{"compound": "beta-trisilicon tetranitride", "space_group": "P6₃/m", "system": "pair made of a C-for-Si substitution and a Hf-for-Si substitution (CSi–HfSi), charge -3, spin 1/2, about C1 symmetry, nucleus: Si with 4 N at 1.77 to 1.91 Å and 1 C at 1.93 Å, 1.93 Å from the atom with the most spin", "method": "HSE06", "remark": "the isotropic part lacks core polarization", "²⁹Si a_iso [MHz]": 17.8, "²⁹Si dipolar hyperfine coupling T (A∥ = a_iso + 2T) [MHz]": 1.34}
{"compound": "α-quartz silicon(IV) oxide", "system": "B in an interstitial position (Bᵢ), spin magnetic moments of 0 and 1 μB in charge states -1 and -2, respectively, metastable in charge state -2", "method": "HISS", "remark": "such values missed their lab check", "photoluminescence linewidth at 0 K for recombination of a valence-band hole with the defect in charge state -2 [eV]": 0.61}
{"compound": "β-Ga2O3", "space_group": "C2/m", "system": "Br on O's site, threefold (two octahedral Ga neighbors) O site, charge +1, no free-carrier scattering, 1e20 defects/cm³, averaged over directions", "method": "HSE06 (partly with r2SCAN force constants) + T-matrix and Boltzmann transport", "remark": "the same calculation in r2SCAN missed its lab check on dopants that give free carriers; the defect's scattering is probably a little low", "κph at 300 K for a 20 nm phonon-boundary scattering length [W/(m K)]": 4.87, "κph at 300 K for a 100 nm phonon-boundary scattering length [W/(m K)]": 7.45, "κph at 300 K for a 1000 nm phonon-boundary scattering length [W/(m K)]": 11.1}
{"compound": "atomic B adsorbed on Ir(100)", "method": "optB88-vdW//rev-vdW-DF2", "remark": "the same calculation in rev-vdW-DF2 missed its lab check", "energy of formation from BH₃(g) and H₂(g) [eV]": -2.25}
{"compound": "α-Al₂O₃(0001) after hydroxylation, with 5.1 OH/nm² in terminal and 5.1 OH/nm² in bridging positions", "system": "C atom (in C9H17N2Zr; bonded to H, 2 C and Zr; one of 5 alike) of the adsorbed product of the step O-H* + ZrCp(NMe2)3 → O-Zr(C5H5)(NMe2)2* + HNMe2, areal coverage of 0.73 per square nanometer", "method": "HSE06 ΔSCF on r2SCAN+rVV10 geometries", "remark": "its lab check passed, but had no case like this; the product may have lower forms", "C 1s core-level binding energy (CLBE, from the surface's pre-adsorption vacuum level, aligned to one measured peak) [eV]": 290.75}
{"compound": "rutile titanium(IV) oxide", "system": "pair made of a F-for-O substitution and a F-for-O substitution (FO–FO), charge +1, spin 1/2, about C1 symmetry, nucleus: O with 3 Ti at 1.90 to 2.03 Å, 2.03 Å from the atom with the most spin", "method": "HSE06", "remark": "this charge is never the stable one", "spin-up minus spin-down p occupation in the atom's PAW sphere [electrons]": -0.008}
{"compound": "In-Ga-Zn oxide (amorphous, 3:1:1 metal atomic ratio)", "system": "In atom (bonded to 6 O at 2.09 to 2.34 Å), undefected host, quenched structure no. 7", "method": "r2SCAN with semicore states", "remark": "such values missed their lab check, which had only other elements; a learned potential made the glass", "¹¹⁵In NMR quadrupolar coupling parameter C_Q [MHz]": -178}
{"compound": "Si₂N₂O (disilicon dinitride oxide)", "space_group": "Cmc2₁", "system": "Cu-for-Si substitution (CuSi), net spin moment: 3 μB for charge 0, 2 μB for charge -1", "method": "HISS", "remark": "a real capture probably passes through an excited state; such barriers missed their lab check, and real ones can be far lower", "Marcus barrier for hole capture in charge state -1 [eV]": 0.12}
{"compound": "pristine Ni(111)", "system": "ordered monolayer of the carboxylic acid C13H23F3O2 (R-COOH → RCOO* + ½ H2, R = 12,12,12-trifluorododecyl), grafting density 3.85 molecules/nm², 1 per simulation cell", "method": "optB88-vdW on rev-vdW-DF2 geometries", "remark": "this kind of calculation missed its lab check; such changes were mostly too negative; noisy by about 0.05 eV", "work-function modification Δϕ due to the coating [eV]": -0.51}
{"compound": "a regular As-As bond with added 2 F near the interface of Al2O3 on As-terminated In0.5Ga0.5As(001)", "system": "1.2 Å into the In0.5Ga0.5As from interface 1, the upper As-terminated (001) face of In0.5Ga0.5As against Al2O3", "method": "TASK", "remark": "one site in one model; a metastable level in HSE06; the passivant doesn't stay bonded at the defect; includes a wider rearrangement of the stack; the same calculation in HSE06 missed its lab check", "+2/+1 CTL relative to the In₀.₅Ga₀.₅As VBM [eV]": 0.50}
{"compound": "AlSc", "space_group": "Pm3̄m", "system": "Ag-for-Sc substitution (AgSc), rich limits from the elemental reference phases or the onset of spontaneous vacancy formation, neglecting secondary compound phases", "method": "r²SCAN", "remark": "not checked against measurements", "dissolution energy of Ag from bulk Ag (Sc-rich) [eV]": 0.99, "dissolution energy of Ag from bulk Ag (Al-rich) [eV]": 0.01}
{"compound": "a 3-atom Bi cluster on monolayer 1T-SnS2", "system": "lowest heaped or upright form", "method": "r2SCAN+rVV10", "minimum Bi–Bi distance within the cluster [Å]": 2.84, "d_min to surface S [Å]": 2.57, "qB(cluster) [e]": 0.75, "net spin magnetisation of the cluster by Hirshfeld partitioning [μB]": 0.0, "energy to detach the cluster from the support with its shape held frozen (positive if bound) [eV]": 1.17}
{"compound": "bulk LaCl3", "space_group": "P63/m", "system": "etch reaction LaCl3(s) + 2 H(Me2amd)(g) → LaCl(Me2amd)2(g) + 2 HCl(g) (Me2amd = N,N'-dimethylacetamidinate)", "method": "RPBE//r2SCAN+rVV10", "remark": "only r2SCAN+rVV10 has a lab check's verdict", "overall energy of reaction per atom etched [eV]": 2.52}
{"compound": "the reaction Ti(CH3NCH2)(N(CH3)2)2(Cp)* → Ti(N(CH3)2)2(Cp)* + CH3NCH2* on Si-terminated TiSi(210) (axes b < c < a)", "method": "rev-vdW-DF2", "remark": "the barrier may be too low, as DFT didn't follow the whole path", "Ti–N distance in the transition state, breaking bond [Å]": 2.99, "ν_imag of the transition state (magnitude, slab frozen) [cm^-1]": 78, "q_ads(TS), net Bader charge [e]": -0.53, "change in forward activation energy on including zero-point energy [eV]": -0.03}
{"compound": "transition state 2 of the Hf(OH)₃-OHf(OH)₃ + HF₂⁻ reaction in aqueous solution (Hf–O scission, cluster model of HfO₂)", "system": "6 further explicit waters, etchant at 1 mol/L, a path on which the metal first binds the new group; at this point: Hf-F forms", "method": "B3LYP-D4/C-PCM", "Hf–O(leaving group) distance [Å]": 2.126, "magnitude of the imaginary vibrational frequency [cm^-1]": 113, "internuclear distance of the nascent Hf–F bond [Å]": 2.867, "bond angle between the attacking and departing groups [deg]": 77}
{"compound": "Si dangling bond (backed by three Si) with added SH near the interface of nitrided SiO2 on Si(001)", "system": "Si side of interface 1, d = 1.4 Å", "method": "r²SCAN", "remark": "one site in one model; the site was built around H, so may be tight; a lower structure may be missing; its depth differs with its charge; not checked against measurements", "passivation reaction energy (negative if exothermic) exchanging atoms with orthorhombic S8 and H2 molecules (Fermi level at mid-gap of Si) [eV]": -1.55, "reaction energy for passivation by H₂S with release of 1/2 H₂ (EF at Si mid-gap, negative = exothermic) [eV]": -1.27}
{"compound": "intermediate of the gas-phase ligand exchange YCp3 + AlH3 → YHCp2 + AlH2Cp", "system": "singlet state, old and new bonds both present", "method": "ωB97X-D3(BJ)", "aluminum–carbon distance for the bond that the reaction forms [Å]": 2.12, "Al-C Mayer bond order (bond formed by the reaction)": 0.70}
{"compound": "amorphous Ga-Zn oxide (Ga:Zn = 5:1)", "system": "O atom (bonded to 2 Ga and 1 Zn; 3.21 Å from the defect) at an O vacancy with one H 2.1 Å away (charge -1; as H on metal; the missing O was bonded to 3 Ga; the metals nearest to the vacant site are Ga at 1.5 Å, Ga at 1.6 Å, Ga at 2.1 Å, Ga at 3.2 Å and Zn at 3.3 Å)", "method": "r²SCAN", "remark": "such values missed their lab check; a learned potential made the glass; metals trap two of the electrons", "¹⁷O QCC (C_Q) [MHz]": -5.08, "quadrupolar asymmetry parameter ηQ": 0.80}
{"compound": "bixbyite yttrium(III) oxide", "system": "pair made of an Al-for-Y substitution and a native O interstitial (Al_Y–Oᵢ), minimum-energy configuration at every charge state", "method": "DD-r2SCAN", "remark": "not checked against measurements", "trap level Et − Ev (2−/0) [eV]": 3.05, "pressure derivative of the (0/-2) level position above the valence-band maximum [meV/GPa]": 43, "pressure coefficient of EC − ε(0/-2) [meV/GPa]": -14}
{"compound": "amorphous In-Ga-Zn oxide (In:Ga:Zn = 2:1:1)", "system": "O atom (bonded to 2 In and 1 Ga; 2.91 Å from the defect) at an O vacancy (charge 0; the missing O was bonded to 1 In and 2 Ga; nearest metals In at 1.6 Å, Ga at 1.7 Å, Ga at 2.2 Å, Zn at 3.4 Å and Zn at 3.5 Å)", "method": "LAK on r2SCAN geometries", "remark": "such values missed their lab check; a learned potential made the glass", "¹⁷O QCC (C_Q) [MHz]": 4.67}
{"compound": "gaseous AuF2", "system": "name: gold difluoride", "method": "G0W0@ωB97X-D3(BJ)//ωB97X-D3(BJ)", "remark": "not checked against measurements", "vertical ionization energy from occupied level 7 (counted from the HOMO, degenerate levels as one) [eV]": 14.1, "vertical ionization energy from occupied level 8 (counted from the HOMO, degenerate levels as one) [eV]": 14.6, "vertical ionization energy from occupied level 9 (counted from the HOMO, degenerate levels as one) [eV]": 14.7, "vertical ionization energy from occupied level 10 (counted from the HOMO, degenerate levels as one) [eV]": 14.9, "vertical ionization energy from occupied level 11 (counted from the HOMO, degenerate levels as one) [eV]": 15.5, "vertical ionization energy from occupied level 12 (counted from the HOMO, degenerate levels as one) [eV]": 16.4}
{"compound": "bare Ge(100), with buckled dimers (p(2×2))", "system": "O atom (bonded to H and C; donating an H bond to O) of intact adsorbed hexafluoroacetylacetone (enol), coverage 0.78 per nm²", "method": "HSE06 ΔSCF on r2SCAN+rVV10 geometries", "remark": "its lab check passed, but had no case like this", "O 1s core-level binding energy (CLBE, from the surface's pre-adsorption vacuum level, aligned to one measured peak) [eV]": 537.24}
{"compound": "α-tellurium(IV) oxide", "system": "Ag-for-Te substitution (AgTe)", "method": "DD-RSH-CAM", "remark": "less sure for a partly filled d or f shell; the host's gap may be too wide", "trap level Et − Ev (2−/+) [eV]": 1.70, "trap depth Ec − Et (2−/+) [eV]": 3.27, "trap level Et − Ev (3−/2−) [eV]": 2.15, "trap depth Ec − Et (3−/2−) [eV]": 2.82}
{"compound": "4H-SiC", "space_group": "P63mc", "system": "As on Si's site next to interstitial H, on the quasi-cubic site of Si, net spin 0 μB at charge +2 and 1 μB at charge +1, in a metastable form at charge +2", "method": "HISS", "remark": "one charge is never the lowest (negative U); the pair isn't bound at some charges; one vibration describes it poorly; from an extrapolated curve; such values missed their lab check", "dimensionless Huang–Rhys coupling constant S for the defect relaxing in charge state +1 from its charge +2 geometry": 21}